{"formula": "Ba₂InTe₄", "sg": "P-1", "xc": "r2SCAN+rVV10 shifted to the HSE06 gap", "calculated offset of the absorption onset above the band gap [eV]": 0.06, "direct absorption onset at α = 10 μm⁻¹ [eV]": 2.61, "direct optical absorption coefficient α at λ = 589 nm [per μm]": 3.0, "maximum theoretical PV efficiency for a 0.5-micrometer-thick absorber (direct absorption only) [%]": 29.0}
{"formula": "La4AsN2Te2", "sg": "C2/m", "xc": "r2SCAN+rVV10 shifted to the HSE06 gap", "calculated offset of the absorption onset above the band gap [eV]": 0.04, "direct absorption onset at α = 10 μm⁻¹ [eV]": 0.93, "direct optical absorption coefficient α at λ = 589 nm [per μm]": 17, "maximum theoretical PV efficiency for a 0.5-micrometer-thick absorber (direct absorption only) [%]": 23.3}
{"formula": "Sr₃H₅F", "sg": "Cmcm", "xc": "r2SCAN shifted to the HSE06 gap", "calculated offset of the absorption onset above the band gap [eV]": 1.15, "direct absorption onset at α = 10 μm⁻¹ [eV]": 4.40, "direct optical absorption coefficient α at λ = 589 nm [per μm]": 0.00, "maximum theoretical PV efficiency for a 0.5-micrometer-thick absorber (direct absorption only) [%]": 3.8}
{"formula": "SbOBr", "sg": "C2/m", "xc": "r2SCAN+rVV10 shifted to the HSE06 gap", "calculated offset of the absorption onset above the band gap [eV]": 0.34, "direct absorption onset at α = 10 μm⁻¹ [eV]": 3.61, "direct optical absorption coefficient α at λ = 589 nm [per μm]": 0.00, "maximum theoretical PV efficiency for a 0.5-micrometer-thick absorber (direct absorption only) [%]": 5.3}
{"formula": "RbAg₂PS₄", "sg": "I-42m", "xc": "r2SCAN+rVV10 shifted to the HSE06 gap", "calculated offset of the absorption onset above the band gap [eV]": 1.13, "direct absorption onset at α = 10 μm⁻¹ [eV]": 3.84, "direct optical absorption coefficient α at λ = 589 nm [per μm]": 0.00, "maximum theoretical PV efficiency for a 0.5-micrometer-thick absorber (direct absorption only) [%]": 1.4}
{"formula": "PbSe₂", "sg": "Pnnm", "xc": "r2SCAN shifted to the HSE06 gap + SOC", "calculated offset of the absorption onset above the band gap [eV]": 0.18, "direct absorption onset at α = 10 μm⁻¹ [eV]": 0.95, "direct optical absorption coefficient α at λ = 589 nm [per μm]": 21, "maximum theoretical PV efficiency for a 0.5-micrometer-thick absorber (direct absorption only) [%]": 7.6}
{"formula": "VSbO₄", "sg": "Pnna", "xc": "r2SCAN shifted to the HSE06 gap", "calculated offset of the absorption onset above the band gap [eV]": 0.21, "direct absorption onset at α = 10 μm⁻¹ [eV]": 3.06, "direct optical absorption coefficient α at λ = 589 nm [per μm]": 0.00, "maximum theoretical PV efficiency for a 0.5-micrometer-thick absorber (direct absorption only) [%]": 9.9}
{"formula": "CaAuScTe₃", "sg": "P2₁/m", "xc": "r2SCAN shifted to the HSE06 gap + SOC", "calculated offset of the absorption onset above the band gap [eV]": 0.10, "direct absorption onset at α = 10 μm⁻¹ [eV]": 1.90, "direct optical absorption coefficient α at λ = 589 nm [per μm]": 17, "maximum theoretical PV efficiency for a 0.5-micrometer-thick absorber (direct absorption only) [%]": 10.6}
{"formula": "LiBaAs", "sg": "P-6m2", "xc": "r2SCAN+rVV10 shifted to the HSE06 gap", "calculated offset of the absorption onset above the band gap [eV]": 0.02, "direct absorption onset at α = 10 μm⁻¹ [eV]": 2.17, "direct optical absorption coefficient α at λ = 589 nm [per μm]": 5.9, "maximum theoretical PV efficiency for a 0.5-micrometer-thick absorber (direct absorption only) [%]": 31.8}
{"formula": "InSbO₄", "sg": "Cmmm", "xc": "r2SCAN shifted to the HSE06 gap", "calculated offset of the absorption onset above the band gap [eV]": 0.77, "direct absorption onset at α = 10 μm⁻¹ [eV]": 4.31, "direct optical absorption coefficient α at λ = 589 nm [per μm]": 0.00, "maximum theoretical PV efficiency for a 0.5-micrometer-thick absorber (direct absorption only) [%]": 2.1}
{"formula": "Na₂UNp₂S₆", "sg": "C2/m", "xc": "r2SCAN+rVV10 shifted to the HSE06 gap", "calculated offset of the absorption onset above the band gap [eV]": 0.18, "direct absorption onset at α = 10 μm⁻¹ [eV]": 1.82, "direct optical absorption coefficient α at λ = 589 nm [per μm]": 22, "maximum theoretical PV efficiency for a 0.5-micrometer-thick absorber (direct absorption only) [%]": 25.0}
{"formula": "KTlAg₂Br₆", "sg": "R3", "xc": "r2SCAN+rVV10 shifted to the HSE06 gap", "calculated offset of the absorption onset above the band gap [eV]": 0.16, "direct absorption onset at α = 10 μm⁻¹ [eV]": 1.82, "direct optical absorption coefficient α at λ = 589 nm [per μm]": 5.4, "maximum theoretical PV efficiency for a 0.5-micrometer-thick absorber (direct absorption only) [%]": 28.6}
{"formula": "Ba3YTi2O8", "sg": "P-1", "xc": "r2SCAN+U shifted to the HSE06 gap", "calculated offset of the absorption onset above the band gap [eV]": 0.08, "direct absorption onset at α = 10 μm⁻¹ [eV]": 1.42, "direct optical absorption coefficient α at λ = 589 nm [per μm]": 4.0, "maximum theoretical PV efficiency for a 0.5-micrometer-thick absorber (direct absorption only) [%]": 27.9}
{"formula": "ReBr₃", "sg": "R-3m", "xc": "r2SCAN+rVV10 shifted to the HSE06 gap", "calculated offset of the absorption onset above the band gap [eV]": 0.02, "direct absorption onset at α = 10 μm⁻¹ [eV]": 1.51, "direct optical absorption coefficient α at λ = 589 nm [per μm]": 1.0, "maximum theoretical PV efficiency for a 0.5-micrometer-thick absorber (direct absorption only) [%]": 30.6}
{"formula": "Mg3GeTe4", "sg": "I-42m", "xc": "r2SCAN+rVV10 shifted to the HSE06 gap", "calculated offset of the absorption onset above the band gap [eV]": 0.68, "direct absorption onset at α = 10 μm⁻¹ [eV]": 2.32, "direct optical absorption coefficient α at λ = 589 nm [per μm]": 0.00, "maximum theoretical PV efficiency for a 0.5-micrometer-thick absorber (direct absorption only) [%]": 11.4}
{"formula": "AmBr₂F", "sg": "Cm", "xc": "r2SCAN+rVV10 shifted to the HSE06 gap", "calculated offset of the absorption onset above the band gap [eV]": 0.03, "direct absorption onset at α = 10 μm⁻¹ [eV]": 2.64, "direct optical absorption coefficient α at λ = 589 nm [per μm]": 0.00, "maximum theoretical PV efficiency for a 0.5-micrometer-thick absorber (direct absorption only) [%]": 10.9}